Simulation summary

## C6H6IN [P21/m]
rVV10 results
remark: doubtful
average electron effective mass: 4.33 m₀

## AuSb₄ [I4₁/a]
DFT (r2SCAN) results
E_f: 0.18 eV/atom

## Sr3Cu2Zn2Sb4 [P-3m1]
hybrid DFT (HSE06) results
theoretical band gap: 0.00 eV

## Pt₅Au₃ [R3̄m]
EAM (force field) results
elastic stiffness constant C44: 37.11 GPa
VRH Poisson's ratio: 0.421
aggregate compressional wave velocity VP: 3.705 km/s
shear sound speed (polycrystalline): 1.370 km/s
elastic Debye temperature θD: 184.9 K